Formula, Symmetry, Case, Theory, Remark, Result
cubic Mo, Im-3m, "Fe replacing Mo at a ⟨100⟩ dislocation of edge character, dislocation with b = ⟨100⟩ lying along ⟨011⟩ in the (011) slip plane, defect–image distance 8.9 Å along the line", DFT-PBEsol, the same calculation in r2SCAN missed its lab check in other metals, "E_b to the dislocation, positive if attractive 1.71 eV"
"diamond(111), with one H on each top C atom", -, "ordered monolayer of the alkene C14H28 (C-H* + R-CH=CH2 → C-CH2CH2R*, R = dodecyl), 3.65 molecules per nm², 1 per cell", r²SCAN+rVV10 on rev-vdW-DF2 geometries, this kind of calculation missed its lab check; such changes were mostly too negative, "work function shift ΔΦ on coating (vacuum-level step, excluding band bending) -0.35 eV"
wurtzite BeO, P63mc, "F on O's site next to interstitial H, charge -2, Cs symmetry, local vibrational mode: the highest of 3", DFT-r2SCAN, -, harmonic vibrational frequency 2060 cm^-1; harmonic wavenumber for a supercell of 104 lattice sites with single-k-point sampling 2057 cm^-1; wavenumber ν̃ in the harmonic approximation for ²H on the defect's H site 1484 cm^-1
lone Fe adatom on stepped Hf(0001) at the B step (triangular microfacet), -, -, transition-state theory on PBEsol, "the same calculation in r2SCAN+rVV10 missed its lab check on barriers; the adatom is metastable, as it's lower once it enters or rearranges the surface; functionals disagree on its spin; only a scale, as the barrier is under 3 kT", hop frequency per pathway along the bottom of the step at 100 °C 1.7e+11 s⁻¹; hop frequency per pathway along the bottom of the step at 250 °C 3.9e+11 s⁻¹; hop frequency per pathway along the bottom of the step at 400 °C 6.2e+11 s⁻¹
NiSi, Pnma, "randomly placed Zr atoms on Si sites, 6.2 per 100 lattice sites, or 12% of the Si sites, atoms at rest, averaged over directions", LDA + Kubo-Greenwood on PBEsol geometries, "many defects may have changed form on relaxing; a cell changed shape, which a film might not allow", residual electrical resistivity 161 micro-ohm cm; residual electrical resistivity normalized by defect concentration 26 μΩ cm per % of sites
bare α-quartz SiO2(0001) closed by siloxane bridges, -, "etch step (*O)3SiF + HF(g) + NH3(g) → (*O)2SiF2 + *OH + NH3(g) (HF breaking the Si-O back bond, with NH3 as the proton's relay; once the site has reacted with 1 HF), simulation cell of 1.44 nm²", transition-state theory on rev-vdW-DF2//r²SCAN+rVV10, r2SCAN+rVV10 missed its lab check on barriers; the products lie above the transition state, "log10 k (k in s⁻¹, reaction from the adsorbed state, 25 °C) 8.2; log10 k (k in s⁻¹, reaction from the adsorbed state, 250 °C) 9.4; log10 k (k in s⁻¹, reaction from the adsorbed state, 600 °C) 10.0"
c-BN, -, "copper at an interstitial site, charge state -1", PBEsol (partly with r²SCAN force constants) + T-matrix, "not checked against measurements; the defect's scattering is probably a little low; a charged defect's resonance can depend on the cell's size; from a small supercell, whose images affect the defect strongly", "first (lowest) phonon-scattering resonance frequency, from phase shifts, whether sharp or broad 5.1 THz"
baddeleyite-type HfO2, -, "tungsten substituting for hafnium paired with zirconium substituting for hafnium, charge 0, spin 1, about C1 symmetry, nucleus: Hf with 7 O at 2.04 to 2.25 Å, 3.42 Å from the atom with the most spin", r²SCAN on HSE06 geometries, -, spin density integrated over the atom's Voronoi cell 0.008 electrons
third transition state in the aqueous cleavage of the Ti-O bond of TiF3-OSi(OH)3 (a cluster model of a silicate of Ti) by H3PO4, -, "3 further explicit waters, etchant at 1 mol/L, a path on which the metal first binds the new group; at this point: Ti-O breaks", B3LYP-D4/C-PCM, -, d(Ti–O) for the bond to the leaving group 3.311 Å; imaginary frequency (absolute value) 49 cm^-1
orthorhombic Si2N2O, Cmc21, "sinoite, axes with c < b < a, shearing (100) in [001], with the rest of the stress tensor relaxed", DFT-r2SCAN, not checked against measurements, critical engineering shear strain at the stress peak 33.2 %
a-In–Ga–Zn–O with cation ratio In:Ga:Zn = 1:4:1, -, "Ga atom (neighbours O at 1.89, 1.93, 1.98, 1.99 and 2.00 Å; nearest metal Ga at 2.86 Å; 2.42 Å from the defect) at interstitial H (charge +1; as a hydroxyl; nearest metals Ga at 2.4 Å, In at 2.8 Å, Ga at 2.8 Å, Ga at 3.0 Å and In at 3.1 Å)", HSE06 on r²SCAN geometries, such values missed their lab check; a learned potential made the glass, ⁷¹Ga quadrupole coupling C_Q (eQV_zz/h) 12.4 MHz; electric field gradient asymmetry parameter 0.66
cubic Ru, Fm-3m, [210] tensile deformation with full transverse and shear relaxation, DFT-r2SCAN, -, spacing of the Ru-Ru neighbours stretched most by the load at 0% strain in tension 2.676 Å; spacing of the Ru-Ru neighbours stretched most by the load at 1% strain in tension 2.697 Å; spacing of the Ru-Ru neighbours stretched most by the load at 2.5% strain in tension 2.728 Å; spacing of the Ru-Ru neighbours stretched most by the load at 5% strain in tension 2.782 Å
gaseous InMeEt, -, name: ethyl(methyl)indium, binary-encounter-Bethe (BEB) theory on G0W0 levels//ωB97X-D3(BJ), this method missed its lab check, peak value of the total electron ionisation cross-section Q_ion 14.6 Å²
Ta(CH3)3(NH)Cl2* → Ta(CH3)3Cl2* + NH* on the N-terminated ε-TaN(10-11) surface, -, -, RPBE//rev-vdW-DF2, "no saddle, and the path may rise further", E_a along the proposed path (from the adsorbed reactant) 1.85 eV
a-In–Ga–Zn–O with cation ratio In:Ga:Zn = 3:2:1, -, "In atom (bonded to 5 O and 1 H; to 6 O without the defect; 2.17 Å from the defect) at interstitial H (charge -1; as H on metal; nearest metals In at 1.8 Å, In at 2.2 Å, Zn at 2.8 Å, In at 3.2 Å and Ga at 3.4 Å)", DFT-r2SCAN, "not checked against measurements; a learned potential made the glass; usually not the lowest form at this charge; without the cell's charged background, about 0.2 eV higher per unit of positive charge; with the core hole its sign may differ", "In 1s BE shift (initial state only) vs. mean In BE of the defect-free film 0.17 eV; In 1s binding energy shift in the initial-state approximation, relative to the same atom without the defect -0.07 eV"
transition state of the gas-phase protolysis NiCp(NO) + HCOOH → Ni(HCOO)(NO) + CpH, -, singlet PES, ωB97X-D3(BJ), spin-contaminated, r_Ni–C (breaking bond) 2.15 Å; Ni–C Mayer BO (bond being broken) 1.16; r_H–O (breaking bond) 1.35 Å; H–O Mayer BO (bond being broken) 0.35; bond-forming Ni···O distance 2.00 Å; Ni–O Mayer bond order (forming bond) 0.46